First-principles data

At the DD-RSH-CAM level, N_O in rhombohedral BaTiO₃ shows a minimum N–O interatomic distance in charge state +2 of 1.34 Å, a N displacement from the ideal lattice site, charge state +2 of 0.23 Å, a minimum N–Ti interatomic distance in charge state -1 of 1.84 Å and a N displacement from the ideal lattice site, charge state -1 of 0.09 Å.